Task: estimate the ωB97M-V//ωB97X-D3(BJ) result for the gas-phase reaction HfCpCl3 + Si(OH)(OSiH3)3 → Hf(OSi(OSiH3)3)CpCl2 + HCl (second reactant: a molecular model of a lone silanol; surface modeled: silica).
Answer: κ_Eckart (highest TS, 100 °C) 1, κ_Eckart (highest TS, 200 °C) 1, κ_Eckart (highest TS, 300 °C) 1 and κ_Eckart (highest TS, 400 °C) 1

Q: What does DD-PBE0 on HSE06 geometries give for the complex formed by a nitrogen-site vacancy and a carbon substitutional on nitrogen in wurtzite AlN (No. 186) (charge +1, spin 1/2, about Cs symmetry, nucleus: Al with 4 N at 1.87 to 1.91 Å, 2.98 Å from the atom with the most spin, mean of 2 alike) (remark: the sign means little, as η is near 1)?
A: The quadrupole coupling constant CQ(²⁷Al) is -3.04 MHz.

Q: What does r2SCAN give for an O atom (neighbours Ga at 1.85 Å (which has 4 O), Ga at 1.86 Å (3 O), In at 2.14 Å (5 O); 3.01 Å from the defect) at an O vacancy (charge +1; the missing O was bonded to 1 In and 2 Ga; nearest metals Ga at 2.1 Å, Ga at 2.5 Å, In at 2.6 Å, In at 3.3 Å and Ga at 3.3 Å) in indium gallium oxide (amorphous, 2 In per 1 Ga) (remark: a learned potential made the glass; it may ionize in a larger cell; this form is never the stable one in HSE06)?
A: The s contribution to the local spin moment in the PAW sphere is 0.008 electrons and the p-projected spin density integrated over the atomic PAW sphere is 0.027 electrons.

Task: estimate the r2SCAN+rVV10 result for the etch step *AlF3 + HCl(g) → *AlF3-Cl + H (on 1 O) (HCl splitting its H-Cl bond) on fluorinated α-Al2O3(0001), with 15.3 bridging F per nm² (1.37 nm² surface cell) (remark: a surface atom is also pulled from its site; the reacting atom has left the lattice).
Answer: ΔE_ZPE for the reaction, from isolated reactants to product 0.15 eV

Task: estimate the rev-vdW-DF2 result for the reaction cyclo[C(CCHO)CCHCHCH]* → cyclo[C(CCO)CCHCHCH]* + H* on Rh(211).
Answer: stretched C-H bond length in the TS geometry (bond breaking) 1.68 angstrom, TS imaginary mode frequency with a frozen slab (absolute value) 739 cm^-1, transition-state net Bader charge of the adsorbate -0.91 e and ZPE correction to the forward barrier -0.17 eV

Q: What does HSE06 give for oxygen vacancy with incorporated nitrogen near the interface between amorphous Al2O3 and the amorphous In3GaZn2O8 beneath it (0.4 Å into the a-Al2O3 from interface 2) (remark: one site in one model; a metastable level; includes a wider rearrangement of the stack; this method missed its lab check)?
A: The Fermi level above the amorphous In3GaZn2O8 VBM at which charge states +4 and +3 have equal formation energy is 1.96 eV, the Fermi level above the amorphous In3GaZn2O8 VBM at which charge states +3 and +2 have equal formation energy is 0.94 eV and the Fermi level above the amorphous In3GaZn2O8 VBM at which charge states +1 and 0 have equal formation energy is 1.82 eV.

Task: estimate the rev-vdW-DF2 on r2SCAN+rVV10 geometries result for the reaction Si-O + HF → Si-F + H-O of one molecule with one Si-O bond in CH2-bridged OSG (SiCOH) with CH2 at 25% of the bridging sites (modeled as Si32C16O48H32) (one bond chosen as representative, 1.63 Å long, coordination 4 O at the attacked Si and 2 Si at the leaving O, angle at that O 128°) (remark: barely checked against measurements; the glass is a bond-switching model; probably about 0.2 eV too low, to judge by coupled cluster on molecules).
Answer: relative TS energy ΔETS (w.r.t. the gas-phase reactant and guest-free glass) 1.10 eV and reaction barrier measured from the molecule's most stable state beside the bond 1.45 eV

Task: estimate the rev-vdW-DF2//r2SCAN+rVV10 result for the reaction Ga (second layer) + Si (top layer) → Ga (top layer) + Si (second layer) (direct exchange between the top two layers; the two bonded atoms swap places directly, with no adatom or vacancy to help) on clean Si(001)-(2×1) surface (2.36 nm² surface cell) (remark: not checked against measurements; a bare dimer is flat rather than buckled in some state; its electronic state is in doubt).
Answer: activation energy Ea 1.03 eV, reverse activation barrier Ea(rev) 1.54 eV and energetic span δE, max(Ej − Ei) with state j after state i 1.03 eV

Q: What does r2SCAN+rVV10 give for a shorted BaTiO3-based FeCAP (P4mm phase, (001) orientation) with Rh(001) electrodes (17 cation planes thick, ending in BaO, fcc Rh strained to fit the film, abrupt single-domain model, planes counted from the interface that the polarization points away from) (remark: not checked against measurements)?
A: The DOS(EF) of cation plane 13 is 2.4e-06 per eV per cation, the DOS(EF) of cation plane 14 is 0.00060 per eV per cation, the DOS(EF) of cation plane 15 is 0.00014 per eV per cation, the DOS(EF) of cation plane 16 is 0.011 per eV per cation and the DOS(EF) of cation plane 17 is 0.016 per eV per cation.

Q: What does r2SCAN on r2SCAN+rVV10 geometries give for a Zr atom (bonded to 4 Cl, and to Ru of the surface) of intact adsorbed ZrCl4 on clean (110)-oriented RuAl surface (coverage = 1.00/nm2)?
A: The Bader effective charge of zirconium in the ground state is 1.90 e, the net Bader charge of the core-ionized zirconium atom, core-hole charge included is 1.61 e and the Bader electrons gained by the adsorbate upon core-hole creation (overestimates the charge transfer) is 1.12.

Q: What does r2SCAN+rVV10 give for a pseudomorphic Ni overlayer on V(100)?
A: The ε = (a∥ − a0)/a0, with a0 from the film's own fcc (100) is 21.4 % and the misfit strain εm, bcc (100) reference at equal volume per atom (tensile positive) is 8.2 %.

Q: What does PBEsol on r2SCAN+rVV10 geometries give for a free-standing (001) film of 12 cation layers cut from monoclinic (P21/c) HfO2 (bare) (remark: not checked against measurements)?
A: The surface energy (mean of both faces) is 1.70 J m⁻², the energy with respect to the bulk monoclinic (P21/c) phase is 233.4 meV per cation and the size of the vacuum-level shift from one face to the other is 0.00 eV.

Task: estimate the ωB97M-V//PBE0-D3(BJ) result for the gas-phase reaction SbF3 + H2O → SbF2(OH) + HF (remark: not checked against measurements).
Answer: molar enthalpy of reaction, Δ_rH_m, at 298 K 27.3 kJ mol⁻¹, Gibbs free energy of reaction at 298 K and 1 bar 27 kJ mol⁻¹, Gibbs free energy of reaction at 500 K and 1 bar 26 kJ mol⁻¹ and Gibbs free energy of reaction at 700 K and 1 bar 24 kJ mol⁻¹

Q: What does r2SCAN with a full core hole give for an O atom (neighbours In at 2.05 Å (which has 5 O), In at 2.08 Å (5 O), In at 2.20 Å (6 O); 2.98 Å from the defect) at an O vacancy (charge +2; the missing O was bonded to 1 In, 1 Ga and 2 Zn; nearest metals Zn at 2.0 Å, Zn at 2.3 Å, In at 2.6 Å, Ga at 2.6 Å and In at 3.3 Å) in amorphous InGaZnO_x (In/Ga/Zn molar ratio 3/1/2) (broadening width 1 eV, energies corrected to reproduce the experimental peak in ZnO) (remark: such values missed their lab check; a learned potential made the glass)?
A: The O K-edge NEXAFS peak position (5th of 5) is 544.1 eV.

Task: estimate the LC-ωPBE-D3(BJ)/SMD//B3LYP-D4 result for the aqueous cleavage of the Si-B bond of SiH2(OH)-BH3⁻ (a cluster model of boron-doped silicon) by HF2⁻ (adduct-free direct pathway, 1 M etchant, 3 added explicit waters) (remark: this method missed its lab check; the change with temperature is unreliable; continuum solvation is poor at so high a charge).
Answer: common logarithm of the transition-state theory (TST) rate per bond per second in 1 molar etchant at 80 °C -5.4

Q: What does transition-state theory with Eckart tunneling on ωB97M-V//ωB97X-D3(BJ) give for the gas-phase ligand exchange SiH2I2 + Al(CH3)3 → SiHI2CH3 + AlH(CH3)2 (remark: not checked against measurements)?
A: The log10 of the per-collision reaction probability at 100 °C in the high-pressure limit is -15.7, the log10 of the per-collision reaction probability at 200 °C in the high-pressure limit is -13.7, the log10 of the per-collision reaction probability at 300 °C in the high-pressure limit is -12.4 and the log10 of the per-collision reaction probability at 400 °C in the high-pressure limit is -11.4.

Q: What does LDA give for SrTiO3 (perovskite, 4 f.u. cell, 3 Ba in place of Sr) (lowest arrangement found, (110) film at +2% biaxial strain, space group Pm, pseudocubic axes a ≤ b) (remark: the same calculation in r2SCAN+rVV10 missed its lab check; for one orientation of the dopants; the cell is polar, so this may be a frozen ferroelectric's response; r2SCAN+rVV10 missed a lab check of how strain shifts anatase's soft mode; omits the quantum motion that keeps real SrTiO3 non-polar)?
A: The soft-mode frequency ωs in the a direction is 146 cm^-1, the polar soft-mode frequency ωSM along b is 146 cm^-1, the soft-mode frequency along the c axis is 160 cm^-1, the relative weight of the soft mode in the phonon part of the permittivity (E ∥ a) is 0.12, the soft-mode fraction of the ionic dielectric constant along b is 0.12 and the ratio of the soft-mode dielectric strength to the ionic permittivity along c is 0.20.

Task: estimate the ωB97X-D3(BJ) result for gaseous CuCp(CNMe)⁺ (doublet, cation of: (cyclopentadienyl)(methyl isocyanide)copper).
Answer: zero-point energy 3.505 eV

Task: estimate the transition-state theory on optB88-vdW//r2SCAN+rVV10 result for MoCl5 adsorbed on a full inhibitor layer of aniline (bound by aniline → C6H6N* + ½ H2; 4.5 per nm²) on clean TiN (100) facet (1.78 nm² supercell) (remark: not checked against measurements; it binds more strongly between the inhibitors; its electronic state is in doubt; the adsorbed precursor is ionized, so this holds only at about one per cell; with estimated vibrations).
Answer: Arrhenius activation energy of molecular desorption at 400 °C 1.02 eV, log10 of the molecular desorption rate constant in s⁻¹ at 250 °C 7.0, log10 of the molecular desorption rate constant in s⁻¹ at 400 °C 9.2 and log10 of the molecular desorption rate constant in s⁻¹ at 550 °C 10.6

Task: estimate the rev-vdW-DF2//r2SCAN+rVV10 result for the reaction O-H* + SiH2Me2 → O-SiHMe2* + H2 (first ligand exchange) on amorphous SiO2 with 4.1 × 10¹⁴ OH groups/cm² (1.45 nm² supercell) (remark: not checked against measurements; one patch of a glass that a learned potential made).
Answer: binding energy of the reactant to the surface (negative if bound) -0.62 eV, net energy change from isolated reactants to isolated products -1.27 eV, net energy change from isolated reactants to isolated products at the most favorable site examined -1.32 eV, ΔE (separated reactants → adsorbed products, before desorption) -1.32 eV and energy of desorption of the volatile reaction product 0.05 eV

Task: estimate the RPBE result for an ordered alloy with Sb on 1 of 16 Si sites in Si (Fd-3m) (neutral Si15Sb cell of symmetry F-43m, in shear on (111) along [11-2], other stresses relaxed) (remark: not checked against measurements; another distortion may set in much earlier; earlier instabilities weren't tested).
Answer: ideal shear strength (ISS) taken as the first peak in true stress 6.60 GPa, shear strain (engineering) at peak stress 31.5 % and relative change in ideal shear strength τ_max vs. the pure host -15.4 %

Q: What does LAK on r2SCAN geometries give for an O atom (bonded to 2 Ga and 2 Zn at 1.93 to 2.10 Å) in amorphous InGaZnO_x (In/Ga/Zn molar ratio 1/4/1) (defect-free, melt-quenched sample 2) (remark: such values missed their lab check; a learned potential made the glass)?
A: The ¹⁷O C_Q is -2.57 MHz.

Task: estimate the HSE06 + transition-state theory with r2SCAN prefactors result for interstitial H in amorphous In-Ga-Zn-O with an In:Ga:Zn atomic ratio of 2:1:1 (171-atom cell, configuration 4) (remark: a learned potential made the glass; the activation energy is too high, to judge by measurements).
Answer: lg(D / cm² s⁻¹) at 100 °C for q = +1 -16.2, lg(D / cm² s⁻¹) at 200 °C for q = +1 -13.4, lg(D / cm² s⁻¹) at 300 °C for q = +1 -11.6 and lg(D / cm² s⁻¹) at 400 °C for q = +1 -10.3

Task: estimate the scalar-relativistic CCSD(T) result for a single gas-phase pair of neutral Y and Re atoms (lowest electronic state found, head-on collision, vs. center-of-mass energy) (remark: not checked against measurements; lacks spin-orbit coupling, which matters here; less sure, as one determinant describes the pair poorly).
Answer: distance of closest approach r0 at E = 1 eV 1.870 angstrom